Calculated properties

crystal	space group	method	phonon energy below which half of the resistivity at 77 K lies [meV]
CoSbTe	Pmn21	PBEsol with spin–orbit coupling	15
Cu3Au-type VIr₃	-	r2SCAN	18
Zr₆RuSb₂	No. 189	r2SCAN	8.8
Ir₂NbAl	No. 123	r2SCAN	12
HfTi₂O	No. 65	PBEsol with spin–orbit coupling	18
NdRhSi3	I4mm	r2SCAN	15
C14 Cu₂Cd	-	r2SCAN	11
CaPdPb	No. 189	r2SCAN	7.4
LuCuIn	No. 189	r2SCAN	9.7
half-Heusler MgNiBi	No. 216	r2SCAN	12
TaFeP	No. 62	r2SCAN	16
Sr₃Ca₂Al₉	No. 166	r2SCAN	19